At the ωB97M-V//ωB97X-D3(BJ) level, the gas-phase dissociative electron attachment e⁻ + GaCl(NEt2) → Ga(NEt2) + Cl⁻ (remark: not checked against measurements) shows a thermochemical threshold at 0 K of -1.15 eV. At the B2GP-PLYP-D3(BJ)//ωB97X-D3(BJ) level, the gas-phase dissociative ionization e⁻ + YCl2(OiPr) → YCl2 + OiPr⁺ (rearranged) + 2 e⁻ (remark: not checked against measurements) shows a thermochemical threshold at 0 K of 10.73 eV. According to ωB97M-V//ωB97X-D3(BJ), the gas-phase DEA reaction GaHF + e⁻ → GaH⁻ + F (remark: not checked against measurements) has a thermochemical threshold at 0 K of 3.90 eV. At the ωB97M-V//ωB97X-D3(BJ) level, the gas-phase dissociative ionization e⁻ + SiH3Et → SiH3 + C2H5⁺ + 2 e⁻ (remark: not checked against measurements) shows a thermochemical threshold at 0 K of 11.62 eV. According to r2SCAN-D4//ωB97X-D3(BJ), the gas-phase ion-pair formation e⁻ + TeH(iPr) → Te(iPr)⁺ + H⁻ + e⁻ (remark: not checked against measurements) has a thermochemical threshold at 0 K of 10.02 eV. According to r2SCAN-D4//ωB97X-D3(BJ), the Rh(NO)⁻ + CO channel of dissociative attachment to Rh(CO)(NO) in the gas phase (remark: not checked against measurements) has a thermochemical threshold at 0 K of 1.27 eV. According to r2SCAN-D4//ωB97X-D3(BJ), the F⁻ + PHF⁺ ion-pair channel of gas-phase PHF2 under electron impact (remark: not checked against measurements) has a thermochemical threshold at 0 K of 11.41 eV. At the r2SCAN-D4//ωB97X-D3(BJ) level, gas-phase NH2⁺ formation via e⁻ + V(NH2)3 → V(NH2)2 + NH2⁺ + 2e⁻ (remark: not checked against measurements) shows a thermochemical threshold at 0 K of 14.50 eV. According to B2GP-PLYP-D3(BJ)//ωB97X-D3(BJ), the loss of O⁻ from NbO(OH)3 on gas-phase electron attachment to leave neutral Nb(OH)3 (remark: not checked against measurements; a ground state's spin is unsure) has a thermochemical threshold at 0 K of 6.64 eV. According to CCSD(T)//ωB97X-D3(BJ), the gas-phase dissociative electron attachment e⁻ + SiMe2(OSiMe3) → SiMe(OSiMe3) + CH3⁻ (remark: not checked against measurements) has a thermochemical threshold at 0 K of 2.22 eV. According to r2SCAN-D4//ωB97X-D3(BJ), the Cl⁻ + NBr2⁺ ion-pair channel of gas-phase NClBr2 under electron impact (remark: not checked against measurements) has a thermochemical threshold at 0 K of 7.43 eV. According to CCSD(T)//ωB97X-D3(BJ), the gas-phase DEA reaction LaHCl2 + e⁻ → LaHCl⁻ + Cl (remark: not checked against measurements; spin-contaminated) has a thermochemical threshold at 0 K of 4.11 eV.